At the TASK on r2SCAN+rVV10 geometries level, a ferroelectric o-phase (Pca21) HfO2 (001) layer between two grounded W (110) contacts (8 cation planes thick, bcc W strained to fit the film, abrupt single-domain model, polarization counted from cubic fluorite, with 1/2 N added for each outermost cation at its top interface, polarized toward the top interface) (remark: the same calculation in HSE06 missed its lab check) shows an electron Schottky barrier height with polarization pointing away from the interface of 2.26 eV, an electron injection barrier at the electrode to which the polarization points of 2.45 eV, a hole Schottky barrier height with polarization pointing away from the interface of 3.59 eV and a p-type SBH (polarization into the interface) of 3.40 eV.